Calculated properties

## C [Fd-3m], Cr on C's site, charge -1, spin 1/2, about D2d symmetry, nucleus: C with 4 C at 1.54 to 1.56 Å, 2.95 Å from the atom with the most spin, mean of 8 alike
DD-PBE0 on HSE06 geometries results
isotropic HFCC for ¹³C: -1.44 MHz
b(¹³C) (where A∥ = a + 2b): 0.77 MHz
Voronoi spin population of the atom: -0.001 electrons

## 4H-SiC, B–Cl defect pair (B_{Si}–Cl_{C}), 4H polytype, charge +1, spin 1/2, on the hexagonal site of C and the quasi-cubic site of Si, about C1 symmetry, nucleus: C with 4 Si at 1.88 to 1.90 Å, 4.4 Å from the atom with the most spin
DD-PBE0 on HSE06 geometries results
isotropic HFCC for ¹³C: 23.7 MHz
b(¹³C) (where A∥ = a + 2b): 1.47 MHz
Voronoi spin population of the atom: 0.015 electrons